{"compound": "PON", "space_group": "R32", "system": "(10-11) surface", "method": "r2SCAN meta-GGA", "ionization potential [eV]": 8.0}
{"compound": "MgPtTeO6", "space_group": "P-31c", "method": "HSE06 hybrid DFT", "calculated band gap [eV]": 4.1}